With r²SCAN+rVV10, we obtain for the reaction SiH2Cl2(g) → SiHCl2* + H* (dissociative adsorption) at neighbouring atoms of two dimers in one row (bare Ge and bare Ge) on clean Ge(001)-2×1 (2.56 nm² cell) an interatomic distance of the newly created Si-Ge bond in the reaction product of 2.36 Å and an interatomic distance of the newly created H-Ge bond in the reaction product of 1.54 Å.

With r²SCAN+rVV10, we obtain for the reaction SiH2Cl2(g) → SiHCl2* + H* (dissociative adsorption; SiHCl2 goes to the Ge atom and H to the Si atom) at two neighbouring rebonded atoms at a step's foot (bare Si and bare Ge) on otherwise H-terminated Si(001)-(2×1) with rebonded SB steps (surface supercell of 4.73 nm²) an interatomic distance of the newly created Si-Ge bond in the reaction product of 2.37 Å and an interatomic distance of the newly created H-Si bond in the reaction product of 1.49 Å.